First-principles data

NaNbO3 (sodium metaniobate), (10-11) film, about 9 Å thick by DFT (PBE) → valence band maximum below the vacuum level 6.41 eV
NiZn, (110) film, about 8 Å thick by DFT (PBE) → electron work function 4.49 eV
SmCd(110) surface in Pm-3m, 5.5 Å film by DFT (PBEsol) → electron work function 2.83 eV
Cd4ZnSeS4 in Cm by PW91 → enthalpy of formation -0.68 eV/atom